Compound; Space group; Case; Theory; Density of states N(E) averaged over approximately EF ± 0.2 eV [states/eV per atom]
intermetallic Ti2Ru3Ni2Al3; P4mm; (110) slab, 4.3 Å thick; GGA-PBEsol; 0.775